{"compound": "In5Br3Cl2", "space_group": "C2/m", "method": "r2SCAN+rVV10", "principal EFG component V_zz at the Cl site [×10²¹ V/m²]": 0.54, "EFG asymmetry (Cl)": 0.05, "absolute value of eQV_zz/h at the chlorine nucleus [MHz]": 1.07, "highest Cl NQR frequency [MHz]": 0.533}
{"compound": "Mo2TeSe3", "space_group": "Pm", "method": "r2SCAN+rVV10", "Se 4p orbital occupancy per atom": 4.2, "centroid of the occupied Se 4p PDOS (E_F = 0) [eV]": -3.48}
{"compound": "Rb2KV2F7", "space_group": "I4/mmm", "method": "r2SCAN+U", "total magnetic moment per atom [μB per atom]": 0.00}
{"compound": "Ag2HgGeS4", "space_group": "Pc", "method": "HSE", "theoretical band gap E_g [eV]": 1.54}